Mn$_{6}$PtSn$_{6}$ (space group Amm2) / r2SCAN+rVV10 / volume 19 Å3/atom
ScFeGa$_{4}$Al (space group P4/mmm) / r²SCAN / volume 16 Å3/atom
TiReP (space group Pnma), non-spin-polarized / r²SCAN / volume 14 Å3/atom
Ba$_{3}$Gd$_{2}$WO$_{9}$ (space group P-3m1) / r2SCAN+U / volume 16 Å3/atom